Calculated properties

- *CH3OH → *CH3O + *H on N(CH3)2*-precovered Mo(321), 3.6 N(CH3)2* nm⁻², 1.11 nm² cell: r²SCAN+rVV10//rev-vdW-DF2 (remark: the same calculation in rev-vdW-DF2 missed its lab check on clean surfaces' barriers; any barrier to entering the layer is left out) apparent activation barrier, referenced to the gas-phase reactant -0.31 eV